Calculated properties

PBEsol predicts that KLuTe2 in R-3m has an atomic volume of 33.2 Å³/atom.

r2SCAN gives ordered Mg0.75Hg0.25Te in P-43m (8 GPa) an atomic volume of 29.4 Å³/atom.

r2SCAN+D3(BJ)-ATM predicts that Al2N7Sc2Y3 in R-3m has an electron effective mass m* of 0.30 m₀.

r2SCAN predicts that zinc-blende gallium nitride in F-43m (+3% equibiaxial strain in (110)) has a lowest ω_opt(Γ) (< 0 if imaginary) of 490.9 cm-1, an average lattice thermal conductivity at room temperature of 143.6 W m-1 K-1 and an average lattice thermal conductivity of the isotopically pure crystal at room temperature of 189.6 W m-1 K-1. Experiment gives unstrained GaN (phase not stated) a thermal conductivity of 2.3 W/(cm K) (single crystal, 298 K, freestanding, 200 um thick, steady-state four-probe).